DFT results

crystal, space group, case, functional, e²qQ/h for ¹¹B [MHz], net spin within the atom's Voronoi cell [electrons]
BN, F-43m, "Ni on B's site, charge +1, spin 1, about Cs symmetry, nucleus: B with 4 N at 1.53 to 1.57 Å, 2.61 Å from the atom with the most spin, mean of 2 alike", r²SCAN on HSE06 geometries, -0.25, 0.003